* Rh₄CuGa₃ in No. 166: r2SCAN per-atom electron population of the occupied Ga(4p) states 2.1, EF-referenced center of mass of the occupied Ga 4p partial DOS -4.20 eV
* Ti₄NbZn₃ in No. 47: r2SCAN per-atom electron population of the occupied Ti(3d) states 3.1, EF-referenced center of mass of the occupied Ti 3d partial DOS -1.34 eV, per-atom electron population of the occupied Nb(4d) states 4.6, EF-referenced center of mass of the occupied Nb 4d partial DOS -1.64 eV, per-atom electron population of the occupied Zn(3d) states 9.9, EF-referenced center of mass of the occupied Zn 3d partial DOS -7.22 eV